## decomposition of Si₃H₈* to SiH₃SiH₂SiH₂* + H* over silicon-terminated TaSi₂(10-12) with preadsorbed fluorine (15.7 atoms/nm²), lateral cell area: 1.53 nm²
rev-vdW-DF2 results
remark: this method missed its lab check on clean surfaces' barriers; the surface itself rearranges; the layer rearranges into a lower form than its reference; an adsorbed state may be short-lived; it may split as it lands; the layer has a lower arrangement that the search missed; counts from the reactant's rearranged layer; the search may have missed a lower arrangement of the layer; may include a further rebuilding of the surface
reaction barrier measured from the adsorbed reactant: 0.85 eV

## RuSi [Pm-3m], under a constant hydrostatic pressure of 4 GPa, in tension along [111], other stresses relaxed, stress and strain counted from the hydrostatic state
DFT (PBEsol) results
remark: past the first instability in r2SCAN
true stress at 25% tensile strain: 23.9 GPa
true stress at 27.5% tensile strain: 23.9 GPa
true stress at 30% tensile strain: 23.9 GPa
true stress at 32.5% tensile strain: 23.7 GPa
true stress at 35% tensile strain: 23.6 GPa
true stress at 37.5% tensile strain: 23.4 GPa

## amorphous indium gallium zinc oxide with an atomic ratio of In:Ga:Zn = 1:4:1, In atom (bonded to 5 O at 2.08 to 2.27 Å), defect-free quenched configuration #5
LAK on r²SCAN geometries results
remark: such values missed their lab check, which had only other elements; a learned potential made the glass; the sign means little, as η is near 1
¹¹⁵In NMR quadrupolar coupling parameter C_Q: -158 MHz

## a single Si adatom on bare MgO(100)
transition-state theory on PBEsol with r²SCAN+rVV10's prefactor results
remark: the same calculation in r2SCAN+rVV10 missed its lab check on barriers; assumes that the spin changes freely along the path
hopping rate per path in the easiest direction at 25 °C: 2.7 s⁻¹
hopping rate per path in the easiest direction at 100 °C: 670 s⁻¹
hopping rate per path in the easiest direction at 250 °C: 350000 s⁻¹
hopping rate per path in the easiest direction at 400 °C: 1.1e+07 s⁻¹

## wurtzite GaN with 12.5% Be and 12.5% Hf on the cation sublattice, zero external stress, single Ga₃₆Be₆Hf₆N₄₈ SQS cell, concerted ferroelectric switching via layered hexagonal geometry
DFT (PBEsol) results
remark: the same calculation in r2SCAN+rVV10 missed its lab check; real films switch at far lower fields
intrinsic coercive field from max. dE/dP along the path, forward switching: 25.8 MV/cm
intrinsic switching field from the maximum slope of the energy path, backward: 25.7 MV/cm

## the aqueous equilibrium [Mo(OH)4(H2O)2] + H4SiO4 ⇌ [Mo(H3SiO4)(OH)3(H2O)] + 2 H2O, ligand, in any protonation state: silicate
ωB97M-V/SMD//B3LYP-D4 with 12 explicit outer waters results
remark: not checked against measurements, and ωB97M-V/SMD's mean absolute error on binding constants is 2.5 log units
log K at 25 °C: 0.1
standard free energy of reaction (ΔG°_r, 25 °C): -0.8 kJ/mol

## polar orthorhombic hafnium oxide [Pca2₁], tantalum on the hafnium site adjacent to nitrogen on the oxygen site, charge +1, spin 1/2, on the O site with 3 Hf at a mean 2.10 Å, about C1 symmetry, nucleus: O with 1 Ta at 2.07 Å and 2 Hf at 2.08 to 2.18 Å, 2.63 Å from the atom with the most spin
hybrid DFT (HSE06) results
remark: the electron may be partly the host's own
¹⁷O HFC principal value Aii (lowest in magnitude): -1.12 MHz
principal component of A(¹⁷O) with the second-largest magnitude: -1.36 MHz
principal component of A(¹⁷O) with the largest absolute value: -19.8 MHz
core-polarization contribution to the ¹⁷O isotropic hyperfine coupling constant: 4.93 MHz

## (100) germanium with a 2×1 dimer reconstruction and every dimer atom singly I-terminated, etch step (*Ge)2(*GeI)GeI + HI(g) → (*Ge)2GeI2 + *GeHI (HI breaking the Ge-Ge dimer bond), 1.28 nm² slab model
transition-state theory on HSE06-D3(BJ)//r²SCAN+rVV10 with a ωB97M-V cluster correction results
remark: r2SCAN+rVV10 missed its lab check on barriers
log10 of the elementary-step rate per free surface site in s⁻¹ from the gas at p = 1 Torr and T = 25 °C: -37.5
log10 of the elementary-step rate per free surface site in s⁻¹ from the gas at p = 1 Torr and T = 250 °C: -20.2
log10 of the elementary-step rate per free surface site in s⁻¹ from the gas at p = 1 Torr and T = 600 °C: -10.8
decadic logarithm of the barrier-crossing rate constant in s⁻¹ from the adsorbed state at 25 °C: -31.7
decadic logarithm of the barrier-crossing rate constant in s⁻¹ from the adsorbed state at 250 °C: -12.9
decadic logarithm of the barrier-crossing rate constant in s⁻¹ from the adsorbed state at 600 °C: -2.9

## amorphous gallium zinc oxide with an atomic Ga:Zn ratio of 1:1, O atom (neighbours Ga at 1.87 Å (which has 5 O), Zn at 1.94 Å (4 O), Ga at 2.07 Å (5 O), Zn at 2.21 Å (5 O)), defect-free, melt-quenched sample 8, broadened by 1 eV, energy scale aligned to the experimental peak of ZnO
r²SCAN with half a core hole results
remark: such values missed their lab check; a learned potential made the glass
X-ray absorption onset E_onset at the O K edge (0.25 Mb criterion): 532.30 eV
centre of gravity of the oxygen K-edge X-ray absorption spectrum over 528–548 eV: 539.48 eV
position of the 1st of 4 absorption peaks at the O K edge: 534.5 eV
energy position of oxygen K-edge XANES peak 2 of 4: 539.3 eV
E_peak (O K-edge absorption, peak 3 of 4): 541.7 eV
E_peak (O K-edge XAS, peak 4 of 4): 546.3 eV

## quartz (silica) [P3₂21], sulfur on the oxygen site adjacent to boron on the silicon site, charge 0, spin 1/2, about C1 symmetry, nucleus: O with 2 Si at 1.61 to 1.62 Å, 2.93 Å from the atom with the most spin
hybrid DFT (HSE06) results
¹⁷O HFC principal value Aii (lowest in magnitude): -3.60 MHz
principal component of A(¹⁷O) with the second-largest magnitude: -3.62 MHz
principal component of A(¹⁷O) with the largest absolute value: -17.8 MHz
core-polarization contribution to the ¹⁷O isotropic hyperfine coupling constant: 3.60 MHz

## dissociation of adsorbed AlClF₂ into AlClF* and F* on Al-terminated ZrAl₃(110) (D0₂₃ structure)
harmonic transition-state theory on RPBE//rev-vdW-DF2 results
200 °C forward rate constant, log10(k/s⁻¹): 8.5
300 °C forward rate constant, log10(k/s⁻¹): 9.3
400 °C forward rate constant, log10(k/s⁻¹): 9.9
log10 of the reverse rate constant in s⁻¹ at 300 °C, per site at unit coverages: 10.9
log10 of the reactive sticking coefficient at 300 °C: 0.0

## first intermediate in the aqueous cleavage of the Sn-N bond of SnF3-NHSn(OH)3 (a cluster model of the oxidised surface of a nitride of Sn) by H2O2 (keeping its O-O bond), 3 further explicit waters, etchant at 1 mol/L, a path on which the metal first binds the new group; at this point: with the bond whole and a new group other than water on the metal
B3LYP-D4/C-PCM results
length of the Sn–N bond to the leaving group: 2.164 Å